Crystal, System, Theory, Remark, Result
SiH3 adsorbed at Ru(0001) with 3.1 nm⁻² of pre-adsorbed Me-amd, "1.59 nm² cell, Me-amd: N,N'-dimethylacetamidinate", RPBE//rev-vdW-DF2, the same calculation in rev-vdW-DF2 missed its lab check on clean surfaces, energy of formation from SiH4(g) and H2(g) -1.02 eV
O_i point defect near the interface of a-ZrO2 on a-Al2O3, "0.2 Å into the amorphous Al2O3 from interface 2, bonded to 1 Al + 1 O + 2 Zr at charge 0, bonded to 1 Al + 2 Zr at charge -2, Fermi level at the VBM of amorphous ZrO2, against O2 molecules", r2SCAN, one site in one model; not converged with the cell's size; not checked against measurements, E^f (q = -2) 3.20 eV
O_i point defect near the interface of a-Al2O3 on a-In3GaZn2O8, "0.3 Å into the amorphous Al2O3 from interface 1, bonded to 3 Al at charge 0, bonded to 3 Al + 1 In at charge -2, Fermi level at the VBM of amorphous In3GaZn2O8, against O2 molecules", HISS, one site in one model; the defect moves or rebonds away from this site; its depth differs with its charge; not checked against measurements, E^f (q = -1) 4.05 eV
Ru(acac) adsorbed on Al-terminated RuAl(100) precovered with 13.6 O per nm², "1.61 nm² cell, acac: acetylacetonate", rev-vdW-DF2, this method missed its lab check on clean surfaces; the surface itself rearranges; the layer rearranges into a lower form than its reference; an adsorbed atom has sunk below the surface; the layer has a lower arrangement that the search missed; the search may have missed a lower arrangement of the layer; may include a further rebuilding of the surface, "formation energy taking Ru(s), CH4(g), H2O(g) and H2(g) as the reference states 3.73 eV"
CHC(C)CHCHC* on Al-terminated Ni2Al3(10-11), -, optB88-vdW//rev-vdW-DF2, the same calculation in rev-vdW-DF2 missed its lab check, energy of formation from CH4(g) and H2(g) 6.93 eV
interstitial H near the interface of pseudomorphic Si on Si0.75Ge0.25(001), "6.8 Å into the Si from interface 1, bonded to 2 Si at charge +1, bonded to 1 Si at charge -1, Fermi level at the VBM of Si0.75Ge0.25, against H2 molecules", r2SCAN, one site in one model; its depth differs with its charge; not checked against measurements, E^f (q = +1) 1.23 eV
an O vacancy near the interface of amorphous La2O3 on amorphous SiO2, "4.0 Å into the amorphous La2O3 from interface 2, at a site bonded to 4 La, Fermi level at the VBM of amorphous La2O3, against O2 molecules", r2SCAN, one site in one model; not checked against measurements, E^f (q = 0) 6.71 eV; E^f (q = -1) 10.23 eV
O-vacancy defect near the interface between Al2O3 and In0.5Ga0.5As(110), "1.8 Å into the amorphous Al2O3 from interface 2, the lower (110) face of In0.5Ga0.5As against Al2O3, at a site bonded to 3 Al, Fermi level at the VBM of In0.5Ga0.5As, against O2 molecules", HSE06, one site in one model; not checked against measurements, E^f (q = 0) 6.33 eV